Q: What does HSE give for a neutral molybdenum vacancy defect (next to 2 Mo, 4 Nb and 2 Ta) in Mo5Nb2Ta [I4/mmm] (32-atom cell)?
A: The density of states within about 0.4 eV of the Fermi level is 0.567 states/eV per atom.

Task: estimate the rVV10 result for Al2NiNb [P4/mmm].
Answer: density of states within about 0.4 eV of the Fermi level 0.410 states/eV per atom

Q: What does SG4 give for CoIrSrO6(11-20) surface [P312] (5.1 Å film)?
A: The ionization potential is 5.8 eV.

Task: estimate the HSE result for titanium replacing molybdenum (site 1 of 2) in alpha-MoNiO4 (1 in 4).
Answer: substitution energy 0.9 eV

Q: What does r²SCAN give for a neutral zirconium vacancy defect in Ga2PdPtZr2 [P-6m2] (36-atom cell)?
A: The mean outward shift of the defect site's first shell of neighbours is -0.097 Å and the largest shift of a host atom is 0.303 Å.

Q: What does GGA-PBEsol give for niobium replacing germanium (6-fold site) in CaGe2O5 [Pbam] (1 in 8)?
A: The substitution energy is -1.7 eV.

Q: What does HSE give for platinum replacing palladium in PdY2As2 [P63mc] (1 in 8) (remark: doubtful)?
A: The density of states within about 0.4 eV of the Fermi level is 0.121 states/eV per atom.

Q: What does DFT-LDA give for Pb2SSe [P4/nmm] (remark: doubtful: it includes the strain energy of another functional's geometry)?
A: The formation energy is -0.5 eV per atom.

Q: What does HISS give for S substituting for F in SrMoF6 [Fm-3m] (1 in 24)?
A: The net spin moment of the cell is 7 μB and the largest spin moment on one atom is 1.309 μB.

Q: What does r²SCAN give for arsenic replacing zinc (6-fold site) in ordered inverse spinel TiZn2O4 (1 in 8)?
A: The lattice constant a is 6.043 Å, the lattice constant c is 8.495 Å, the mean distance from the doped site to its 6 nearest neighbours is 2.171 Å and the change in volume per atom is 2.808 %.

Q: What does HISS give for Ga2Ag2SSe3(100) surface [C2] (10.9 Å film)?
A: The ionization potential is 7.1 eV.

Task: estimate the TM result for the (010) surface of MgCoGa2 [P21/c] (7.1 Å film).
Answer: work function 4.5 eV

Task: estimate the r²SCAN result for magnesium replacing strontium in Ca3Sr2Ba [P4/mmm] (1 in 8).
Answer: density of states within about 0.4 eV of the Fermi level 1.353 states/eV per atom

Task: estimate the GGA-PBEsol result for Ni6PtPd3 [Pm].
Answer: density of states within about 0.4 eV of the Fermi level 1.492 states/eV per atom, spin polarisation near the Fermi level -57.88 %, largest spin moment on one atom 0.782 μB and energy of mixing from Pt2Ni3 and Pd2Ni3 in the Pm structure 4.566 meV/atom

Task: estimate the GAM result for nitrogen replacing selenium (site 1 of 6) in Cd2MgSe3 [P1] (1 in 12) (remark: doubtful: it includes the strain energy of another functional's geometry).
Answer: substitution energy 3.9 eV

Q: What does PBEsol+DMFT give for CoFeSrSi2(100) surface [I-4m2] (5.9 Å film)?
A: The largest lasting moment of a d shell in the paramagnet is 1.581 μB and the largest instantaneous moment of a d shell is 2.109 μB.

Task: estimate the HSE12s result for In5Y4Sr [P4/mmm].
Answer: calculated band gap 0.0 eV

Task: estimate the r²SCAN result for the (100) surface of URh2Ge2 [P4/nmm] (8.3 Å film) (remark: not the ground state).
Answer: work function 4.3 eV

Task: estimate the BEEF-vdW result for Au2Ca3Sr4 [C2/m].
Answer: density of states within about 0.2 eV of the Fermi level 0.972 states/eV per atom

Task: estimate the r2SCAN+rVV10 result for Ga5NiSc6 [Cmmm].
Answer: density of states within about 0.4 eV of the Fermi level 0.598 states/eV per atom

Q: What does r2SCAN+SOC give for MgLuScB6 [P-6m2]?
A: The formation energy is -0.6 eV per atom.

Task: estimate the HSE result for aluminum replacing germanium in stannite ZnCu2GeSe4 [I-42m] (1 in 4) (remark: doubtful: it includes the strain energy of another functional's geometry).
Answer: substitution energy -1.2 eV

Q: What does HSE give for a neutral nitrogen-on-aluminum antisite defect (next to 4 C) in NbAlCN [P3m1] (36-atom cell, from the pure elements) (remark: doubtful: it includes the strain energy of another functional's geometry)?
A: The formation energy is 5.8 eV.

Q: What does r2SCAN+D3(BJ)+SOC give for the (11-20) surface of ZrPdAg [P63/mmc] (7.1 Å film)?
A: The work function is 3.9 eV.

Task: estimate the MACE-MPA-0 (machine-learned potential) result for the (101) surface of MgZr4Cu [P4/mmm] (12.1 Å film).
Answer: surface energy 1.6 J/m²

Task: estimate the r2SCAN+rVV10 result for the (010) surface of Sc3BiS6 [P21/m] (7.5 Å film).
Answer: ionization potential 6.0 eV

Q: What does PBEsol+DMFT give for Ir3VY2 [R-3m]?
A: The calculated band gap is 0.0 eV.

Task: estimate the GGA-PBEsol result for the (110) surface of V2NiCu [P4/mmm] (3.5 Å film).
Answer: surface energy 2.6 J/m²

Q: What does r²SCAN give for a neutral aluminum self-interstitial in Al10Cu2Pt3 [C2/m] (45-atom cell)?
A: The density of states within about 0.4 eV of the Fermi level is 0.315 states/eV per atom.

Task: estimate the GGA-PBEsol result for Al3N2As [Cmc21].
Answer: shear modulus (Hill average) 73.64 GPa, Young's modulus (Hill average) 188.7 GPa, highest zone-centre vibration of the computed cell 674.5 cm⁻¹, Poisson's ratio (Hill average) 0.281, longitudinal speed of sound in a polycrystal 7.996 km/s and transverse speed of sound in a polycrystal 4.410 km/s

Task: estimate the r²SCAN result for a neutral silver-on-nickel antisite defect (site 3 of 3) in Al8AgNi6Pt [Cmmm] (32-atom cell).
Answer: density of states within about 0.4 eV of the Fermi level 0.333 states/eV per atom

Task: estimate the HSE result for a neutral copper-on-gallium antisite defect in GaCuPdIr [F-43m] (32-atom cell, from the pure elements) (remark: doubtful: it includes the strain energy of another functional's geometry).
Answer: formation energy 2.4 eV